Calculated properties

Task: estimate the r²SCAN result for rhombohedral Sc3Rh4Al [R-3m].
Answer: R(450 nm) 34 %, R(550 nm) 44 %, R(633 nm) 53 % and R(650 nm) 55 %

Q: What does r²SCAN give for SrIr3Zn2 [P6/mmm]?
A: The R(450 nm) is 64 %, the R(550 nm) is 71 %, the R(633 nm) is 69 % and the R(650 nm) is 68 %.

Task: estimate the r²SCAN result for orthorhombic LaRh3Sn2 [Imma].
Answer: R(450 nm) 42 %, R(550 nm) 48 %, R(633 nm) 58 % and R(650 nm) 59 %

Task: estimate the r²SCAN result for Sc2MgZn [P4/mmm].
Answer: R(450 nm) 53 %, R(550 nm) 54 %, R(633 nm) 58 % and R(650 nm) 60 %

Q: What does r²SCAN give for Y2MgSn2 [P4/mbm]?
A: The R(450 nm) is 47 %, the R(550 nm) is 49 %, the R(633 nm) is 52 % and the R(650 nm) is 52 %.

Q: What does r²SCAN give for HgCd2O3 [Imm2]?
A: The R(450 nm) is 14 %, the R(550 nm) is 15 %, the R(633 nm) is 16 % and the R(650 nm) is 16 %.

Q: What does r²SCAN give for tetragonal Rb2PtNpO6 [I4/mmm]?
A: The R(450 nm) is 18 %, the R(550 nm) is 22 %, the R(633 nm) is 29 % and the R(650 nm) is 28 %.

Q: What does r²SCAN give for tetragonal Au3InSb2 [I4/mmm]?
A: The R(450 nm) is 81 %, the R(550 nm) is 83 %, the R(633 nm) is 82 % and the R(650 nm) is 81 %.

Q: What does r²SCAN give for La3Rh2Ir [C2/m]?
A: The R(450 nm) is 49 %, the R(550 nm) is 47 %, the R(633 nm) is 43 % and the R(650 nm) is 44 %.

Q: What does r²SCAN give for trigonal NiCu3Al6 [P3m1]?
A: The R(450 nm) is 57 %, the R(550 nm) is 54 %, the R(633 nm) is 53 % and the R(650 nm) is 52 %.

Q: What does r²SCAN give for trigonal Zr2Ir12Si7 [P-3]?
A: The R(450 nm) is 50 %, the R(550 nm) is 52 %, the R(633 nm) is 53 % and the R(650 nm) is 54 %.

Task: estimate the r²SCAN result for MgRhPtSn [I-4m2].
Answer: R(450 nm) 45 %, R(550 nm) 45 %, R(633 nm) 49 % and R(650 nm) 51 %

Task: estimate the r²SCAN result for rhombohedral BaPdPt2 [R-3m].
Answer: R(450 nm) 52 %, R(550 nm) 57 %, R(633 nm) 57 % and R(650 nm) 56 %

Q: What does r²SCAN give for tetragonal EuPtGe3 [I4mm]?
A: The R(450 nm) is 50 %, the R(550 nm) is 50 %, the R(633 nm) is 54 % and the R(650 nm) is 55 %.

Q: What does r²SCAN give for orthorhombic Ru6Al5Si [Cmmm]?
A: The R(450 nm) is 35 %, the R(550 nm) is 22 %, the R(633 nm) is 43 % and the R(650 nm) is 55 %.

Q: What does r²SCAN give for trigonal CoCu3Ga6 [P3m1]?
A: The R(450 nm) is 59 %, the R(550 nm) is 55 %, the R(633 nm) is 61 % and the R(650 nm) is 61 %.

Task: estimate the r²SCAN result for orthorhombic Mg6InGa6 [Immm].
Answer: R(450 nm) 81 %, R(550 nm) 83 %, R(633 nm) 86 % and R(650 nm) 87 %

Q: What does r²SCAN give for Sc2Ir5ZnSi2 [P4/mbm]?
A: The R(450 nm) is 46 %, the R(550 nm) is 55 %, the R(633 nm) is 58 % and the R(650 nm) is 58 %.

Task: estimate the r²SCAN result for tetragonal Nb2RhPd [P4/mmm].
Answer: R(450 nm) 55 %, R(550 nm) 65 %, R(633 nm) 66 % and R(650 nm) 67 %

Q: What does r²SCAN give for ScZrGa4 [Immm]?
A: The R(450 nm) is 52 %, the R(550 nm) is 50 %, the R(633 nm) is 50 % and the R(650 nm) is 51 %.

Task: estimate the r²SCAN result for La2NiAs2 [P63/mmc].
Answer: R(450 nm) 33 %, R(550 nm) 41 %, R(633 nm) 47 % and R(650 nm) 47 %

Q: What does r²SCAN give for orthorhombic Nb12ZnIn3 [Pmmm]?
A: The R(450 nm) is 57 %, the R(550 nm) is 58 %, the R(633 nm) is 62 % and the R(650 nm) is 63 %.

Task: estimate the r²SCAN result for trigonal Y2NiGa3 [P3m1].
Answer: R(450 nm) 47 %, R(550 nm) 57 %, R(633 nm) 58 % and R(650 nm) 57 %

Task: estimate the r²SCAN result for tetragonal Hf4SnSi [P4/mcc].
Answer: R(450 nm) 45 %, R(550 nm) 46 %, R(633 nm) 50 % and R(650 nm) 50 %

Q: What does r²SCAN give for tetragonal Ca2Pt4Ge3As [P-4m2]?
A: The R(450 nm) is 45 %, the R(550 nm) is 55 %, the R(633 nm) is 64 % and the R(650 nm) is 65 %.

Task: estimate the r²SCAN result for rhombohedral AuSn2 [R-3m].
Answer: R(450 nm) 64 %, R(550 nm) 79 %, R(633 nm) 81 % and R(650 nm) 81 %

Q: What does r²SCAN give for cubic ScNi4Zn [F-43m]?
A: The R(450 nm) is 49 %, the R(550 nm) is 62 %, the R(633 nm) is 72 % and the R(650 nm) is 74 %.

Q: What does r²SCAN give for tetragonal ScZr2InN [P4/mmm]?
A: The R(450 nm) is 56 %, the R(550 nm) is 55 %, the R(633 nm) is 47 % and the R(650 nm) is 46 %.

Task: estimate the r²SCAN result for Ca3Rh [Pnma].
Answer: R(450 nm) 49 %, R(550 nm) 51 %, R(633 nm) 54 % and R(650 nm) 54 %

Task: estimate the r²SCAN result for orthorhombic Pd5Pt6In [Immm].
Answer: R(450 nm) 65 %, R(550 nm) 70 %, R(633 nm) 74 % and R(650 nm) 74 %

Task: estimate the r²SCAN result for rhombohedral Sc4Pt3Ga [R-3m].
Answer: R(450 nm) 28 %, R(550 nm) 39 %, R(633 nm) 52 % and R(650 nm) 55 %

Task: estimate the r²SCAN result for hexagonal LaPt3Zn2 [P6/mmm].
Answer: R(450 nm) 63 %, R(550 nm) 57 %, R(633 nm) 57 % and R(650 nm) 58 %